gaseous Sb(NEtMe)2(OH)⁻, doublet, anion of: bis(ethylmethylamido)(hydroxo)antimony
functional: ωB97X-D3(BJ)
remark: the ion is at best metastable
zero point energy (ZPE): 6.303 eV

gaseous TiCl4(AsH3)⁻, doublet, in loosely held pieces, anion of: (arsine)tetrachlorotitanium
functional: ωB97X-D3(BJ)
zero point energy (ZPE): 0.769 eV